{"formula": "hcp rhenium", "xc": "GGA-PBEsol", "resistivity times mean free path, ρλ (in the basal plane) [10⁻¹⁶ Ω m²]": 6.859, "resistivity times mean free path, ρλ (along c) [10⁻¹⁶ Ω m²]": 4.490}
{"formula": "rhombohedral C1 Hf1 N1 Zr1", "sg": "R3m", "xc": "GGA-PBEsol", "resistivity times mean free path, ρλ (in the basal plane) [10⁻¹⁶ Ω m²]": 10.43, "resistivity times mean free path, ρλ (along c) [10⁻¹⁶ Ω m²]": 10.42}
{"formula": "D022 VNi3", "sg": "I4/mmm", "xc": "GGA-PBE", "resistivity times mean free path, ρλ (in the basal plane) [10⁻¹⁶ Ω m²]": 11.97, "resistivity times mean free path, ρλ (along c) [10⁻¹⁶ Ω m²]": 12.22}
{"formula": "rhombohedral dibarium nitride", "sg": "R-3m", "case": "at 2 GPa", "xc": "GGA-PBE", "resistivity times mean free path, ρλ (in the basal plane) [10⁻¹⁶ Ω m²]": 22.39, "resistivity times mean free path, ρλ (along c) [10⁻¹⁶ Ω m²]": 65.03}